First-principles data

HLE17 run on RaPdBr6 in R-3m (remark: doubtful: the gap is so narrow that the bands may be inverted) finished: conduction-band effective mass = 0.40 m0
r2SCAN meta-GGA run on KTlS3 in Cmc21 finished: conduction-band effective mass = 0.40 m0
HSE06 hybrid DFT run on ScSeH in P6̄m2 finished: conduction-band effective mass = 0.29 m0
r2SCAN+D3(BJ) run on MgAl₂SnAs₄ in I4̄2m finished: conduction-band effective mass = 0.35 m0